Computed values

Within DFT-r2SCAN, migration of the H interstitial in tetragonal NbAl3 (niobium trialuminide) in I4/mmm (remark: not checked against measurements) is found to have a migration energy E_m within the (001) plane excluding ZPE of 0.52 eV and a ZPE-corrected diffusion barrier in the (001) plane of 0.53 eV.
A random distribution of C on the Si sublattice of cubic NiSi2 (nickel disilicide) in Fm-3m (Si-site fraction 4%, overall site fraction 2.9/100) was studied in DFT-PBEsol, where its shortest C–C distance equals 2.82 Å, its shortest C–Ni distance equals 2.16 Å, its shortest C–Si distance equals 2.48 Å, its shortest Ni–Ni distance equals 3.29 Å, its shortest Ni–Si distance equals 2.24 Å and its shortest Si–Si distance equals 2.59 Å.
Within ωB97M-V//ωB97X-D3(BJ), the gas-phase dissociative ionization e⁻ + Rh(NH2)(chd) → Rh(NH2)⁺ + chd + 2 e⁻ (chd: 1,3-cyclohexadiene) (remark: not checked against measurements) is found to have a 0 K thermochemical limit for the reaction of 10.18 eV.
The reaction Si-N + H2O → Si-OH + H-N of one molecule with one Si-N bond in silicon-rich hydrogenated amorphous silicon nitride (SiN:H) with 13% H (modelled as Si52N56H16) (at one 1.73 Å bond picked as typical, with the attacked Si bonded to 1 H, 2 N and 1 Si, and the leaving N to 3 Si at angles of 108° and 127° to the bond) was studied in rev-vdW-DF2 on r2SCAN+rVV10 geometries (remark: the same calculation in r2SCAN+rVV10 missed its lab check on reaction energies; the glass is a bond-switching model; the attacked bond doesn't fully break), where its ΔE_rxn (vs. free molecule + empty glass, negative = favourable) equals 0.49 eV.
Mn at an interstitial site in 4H-carborundum in P63mc (in the energetically most favorable arrangement on its migration route) was studied in DFT-HSE06 (remark: the supercell may bias an open shell's anisotropy; not checked against measurements), where its lowest principal value of the force dipole tensor at defect charge q = +2, Fermi level at the top of the valence band (positive when it dilates the crystal) equals 12.6 eV, its P_2 (principal elastic dipole components ordered P_1 ≤ P_2 ≤ P_3, positive = expansive), q = +2, E_F = E_VBM equals 21.3 eV and its largest elastic dipole eigenvalue at charge +2, Fermi energy at the valence-band maximum (positive if the lattice expands) equals 21.3 eV.
Within DFT-PBEsol, orthorhombic LaNiGa2 in Cmmm (r2SCAN-relaxed structure, a < c < b) is found to have an areal ballistic conductance for transport normal to the (111) plane of 0.674 ×10¹⁵ S/m².
Within DD-PBE0, substitutional N on the O site in amorphous In-Zn-O (In:Zn = 2:1) (at an O site with original In–O bond lengths of 2.04, 2.05 and 2.11 Å, E_F at the CBM, referenced to ½N2 and ½O2) (remark: a learned potential made the glass; not checked against measurements, and a related check on crystals missed; one site in one model; includes a lasting rearrangement of the glass) is found to have a formation energy in charge state +1 of 5.73 eV.
The reaction AlMe3 → AlMe2* + Me* (dissociative adsorption) on bare monoclinic HfO2(-111) (1.31 nm² cell) was studied in r2SCAN+rVV10, where its final-state Al–O bond length (new bond) equals 1.87 Å and its final-state C–Hf bond length (new bond) equals 2.25 Å.
Within r2SCAN+rVV10 on r2SCAN geometries, one impact of a neutral 25 eV H atom on bare Si(100), with buckled dimers (p(2×2)) (incident along the normal, aimed at a point 0.1 Å from the highest Si atom, on a line that passes 0.10 Å from Si at the top and 1.82 Å from Si 1.4 Å below the top, slab at 0 K, at the moment of the greatest force on the projectile) (remark: not checked against measurements; the pseudopotentials make the closest collision's repulsion too low; one trajectory, not a mean) is found to have a potential energy relative to the slab at rest and the projectile at infinity of 23.75 eV.
an As dangling bond (backed by one As, one Ga and one In) near the interface of Al2O3 on As-terminated In0.5Ga0.5As(001) (1.3 Å into the In0.5Ga0.5As from interface 1, the upper As-terminated (001) face of In0.5Ga0.5As against Al2O3, total charge +1, reaction: As-H + H in a bond of the channel → bare As + H2) was studied in DFT-r2SCAN (remark: one path at one site in one model; the bonds that change differ from those named; a lower spin state wasn't relaxed; not checked against measurements), where its backward barrier equals 0.75 eV.
thermal ALD of Mo on Mo(110) from Mo(N(CH3)2)4, then CH3CH2I, then H2 (doses: 10 Pa for 2 s then 100 Pa for 10 s then 100 Pa for 10 s, with 5 s purges) was studied in a mean-field microkinetic model on r2SCAN+rVV10//rev-vdW-DF2 (worse than guessing on published processes) (remark: this model missed its lab check; the model has no sink for the precursor's carbon, so any that stays limits growth; saturation is unsure, as dense layers rebuild the surface; no growth of Mo, with solid MoC favoured; that may be false, as this functional puts deposition too far uphill), where its net Mo deposition per ALD cycle at 100 °C equals 0.00 atoms/nm², its net Mo deposition per ALD cycle at 200 °C equals 0.00 atoms/nm² and its net Mo deposition per ALD cycle at 300 °C equals 0.00 atoms/nm².
substitutional Sn at the Al site 2.1 Å below the Al/Co-terminated CoAl(110) surface was studied in r2SCAN+rVV10 on rescaled rev-vdW-DF2 geometries (remark: the same calculation in rev-vdW-DF2 missed its lab check on pure metals; the slab may have a lower magnetic state), where its Sn-for-Al substitution energy vs. α-Sn(s) and Al(s) equals 1.90 eV and its segregation energy E_seg with respect to the same type of site at a depth of 4.1 Å (negative if this site is favoured) equals -0.22 eV.
Within harmonic transition-state theory on optB88-vdW//rev-vdW-DF2, the surface reaction Mo(NH)Cl3(ads) → Mo(NH)Cl2(ads) + Cl(ads) on the Mo/N-terminated (001) plane of β-Mo2N (remark: the same calculation in rev-vdW-DF2 missed its lab check on barriers; the program warned about an electronic state) is found to have a decadic logarithm of the forward rate coefficient in s⁻¹ at 200 °C of 8.4, a decadic logarithm of the forward rate coefficient in s⁻¹ at 300 °C of 9.2, a decadic logarithm of the forward rate coefficient in s⁻¹ at 400 °C of 9.8 and a base-10 logarithm of the per-site reverse rate constant in s⁻¹ at 300 °C and unit coverages of 9.7.
Within r2SCAN+rVV10, Lu-doped zinc-blende GaN (25% of cations replaced) (cell and ions relaxed to zero stress, single Ga36Lu12N48 SQS cell) is found to have a CN_eff(Ga) of 4.0, an average length of bonds to Ga of 1.965 Å, a CN_eff(Lu) of 4.0, an average length of bonds to Lu of 2.154 Å, a CN_eff(N) of 3.8 and an average length of bonds to N of 1.995 Å.
Within DD-RSH-CAM, a substitutional Ta impurity at the Sr site in cubic strontium titanium trioxide in Pm-3m (remark: this charge state isn't settled) is found to have a closest tantalum–oxygen distance, charge state +3 of 1.97 Å, an off-center displacement of Ta (charge state +3) of 0.63 Å, a closest tantalum–oxygen distance, charge state +2 of 1.89 Å and an off-center displacement of Ta (charge state +2) of 0.98 Å.
SiH2Cl adsorbed on Ni/Si-terminated NiSi(111) precovered with 1.9 acac per nm² (1.54 nm² cell, acac: acetylacetonate) was studied in RPBE//rev-vdW-DF2 (remark: the same calculation in rev-vdW-DF2 missed its lab check on clean surfaces; the clean surface's cell may differ in width), where its coverage-induced change in adsorption energy from the clean surface (positive if weaker) equals 0.43 eV.
Within rev-vdW-DF2, adsorbed SiIOC(CH3)(CHC(CH3)(O)) on IrSi(011) (Si termination, lattice parameters b < a < c) is found to have an oxygen–silicon bond length in the adsorbate of 1.65 Å and a silicon–iodine bond length in the adsorbate of 2.57 Å.
fcc-Rh bicrystal with interstitial C at the asymmetric Σ27 (1 -4 1)/(-11 -4 5) interface, 35.4° misorientation (site ranked 117 of 129 by stability with a machine-learned interatomic potential (1 = most stable), 1.09 solute atoms/nm²) was studied in r2SCAN + Landauer transport (remark: this method missed its lab check on pure metals' clean boundaries), where its added area-specific resistance vs. the undoped boundary equals 0.039 fΩ m², its areal resistance equals 0.484 fΩ m², its electron reflection coefficient R (mean), (1 -4 1) side incidence equals 53.4 %, its electron reflection coefficient R (mean), (-11 -4 5) side incidence equals 53.1 % and its G/A (Landauer) equals 1.100 ×10¹⁵ S/m².
Within DFT-HSE06, wurtzite AlN with Zn on 33.3% of the cation sites and V on 16.7% of the cation sites (stress-free, one quasi-random Al24Zn16V8N48 cell) (remark: the same calculation in r2SCAN+rVV10 missed its lab check) is found to have a kt² of 4.5 %.
Within PBE0-D3(BJ)//ωB97X-D3(BJ), dissociative electron attachment to gas-phase InCl2(OSiH3) yielding InCl(OSiH3)⁻ + Cl (remark: not checked against measurements) is found to have a 0 K thermochemical limit for the reaction of 0.40 eV.
Within rev-vdW-DF2, adsorbed CH3CNC on Ru(10-15) (remark: this method missed its lab check) is found to have a formation energy relative to CH4(g), NH3(g) and H2(g) of 2.69 eV.
Within r2SCAN+rVV10//PBE0-D3(BJ), the gas-phase reaction Al(N(CH3)2)(C2H5)2 → Al(C2H5)2 + N(CH3)2 (remark: not checked against measurements) is found to have a ΔH_298K of reaction of 366.1 kJ mol⁻¹.
Within HSE06-D3(BJ)//r2SCAN+rVV10, tricarbonyl(trimethylenemethane)ruthenium adsorbed on a full inhibitor layer of HCOOH (bound by HCOOH + OH* → CHO2* + H2O; 4.1 per nm²) on amorphous SiO2 with 4.1 OH per nm² (1.45 nm² cell) (remark: not checked against measurements; one patch of a glass that a learned potential made; the slab has a lower form) is found to have a non-dissociative adsorption energy (negative if bound) of -0.59 eV.
Within rev-vdW-DF2, Al(CH3CH(CH2)CH3)3 adsorbed on Al/Ni-terminated NiAl(110) precovered with 12.2 Al per nm² (in-plane cell area 1.64 nm²) is found to have an adsorbate net charge from Bader charge analysis of -0.42 e, a work function change upon adsorption, ΔΦ of -0.28 eV and a highest adsorbate normal-mode frequency (harmonic approximation) of 3002 cm-1.